C2 In2 V1 Zr3 [P3m1, #156], (11-20) surface, 4.9 Å thick layer by MACE-MPA-0 (machine-learned potential) → E_surf 1.82 J m-2